Calculated properties

Mo2NbSe4Te2, Bi on the Mo site (Bi_{Mo}) (next to 6 Se) in a sheet, site fraction 1/6 by MACE-MPA-0 (machine-learned potential) → energy of substitution 3.2 eV
Ru6Ta7B8 (P6/m, #175) by hybrid DFT (HSE06) → N(E) within ~0.4 eV of E_F 0.272 states/eV per atom